DFT results

We ran GGA-PBE on B substituting for N (next to 3 Hf and 3 Zr) in HfZrTiN3 (P3m1) (1 in 12) and found that its lattice constant a is 3.188 Å, its lattice constant c is 7.740 Å, its mean distance from the doped site to its 6 nearest neighbours is 2.291 Å and its change in volume per atom is 1.602 %.
When a B atom occupying a C lattice site (BC) in Si3C2Ge (#44) (10% B doping) is calculated with GGA-PBEsol, the lattice constant a is 3.160 Å, the lattice constant b is 10.20 Å, the lattice constant c is 4.918 Å, the mean distance from the doped site to its 4 nearest neighbours is 1.979 Å and the change in volume per atom is 1.515 %.